{"formula": "zinc-blende GaAs", "sg": "F-43m", "case": "Si on As's site next to a vacancy of Ga, net spin 0 μB at charge 0 and 1 μB at charge -1", "xc": "DD-r²SCAN", "remark": "it has rearranged away from the named sites; the same atoms are lower as another defect; one charge is never the lowest (negative U); one vibration describes it poorly; from an extrapolated curve; such barriers missed their lab check, and real ones can be far lower", "Marcus barrier for electron capture in charge state 0 [eV]": 0.02, "Marcus hole-capture barrier, q = -1 [eV]": 0.01}